Nb12Zr2Sc (I4/mmm, No. 139) was studied in r2SCAN (remark: the magnetic order is undecided), where its magnetic moment equals 0.09 Bohr magnetons per atom.
Within PBEsol, Al20Si4P15 (Pmma, No. 51) is found to have a bulk modulus of 82 GPa.
La3Sb5Te12 (R3m) was studied in optB86b-vdW, where its volumetric mass density equals 6.14 g cm⁻³ and its E_compound − E_competing phases equals 106 meV atom⁻¹.
Within HSE06, on the structure from r2SCAN+U, of the electrons alone, at long wavelengths, WYO4 (Cmmm, No. 65) is found to have an optical birefringence of 0.283 and an optical refractive index of 2.114.
Within HSE06, Ga2Tb4O9 (P21/c, No. 14) (remark: 4f levels left out) is found to have a calculated smallest direct gap of 5.14 eV.
PbMnSBr2 (Pnma) was studied in r2SCAN+U+rVV10, where its bulk modulus equals 39 GPa.
Within r2SCAN+rVV10, Cd3SeS2 (Fdd2, No. 43) is found to have a volume of 26.1 A^3/atom.
the RhGa2ScO6 (100) surface (P21/m, No. 11) was studied in r2SCAN, where its ionization potential equals 5.19 eV.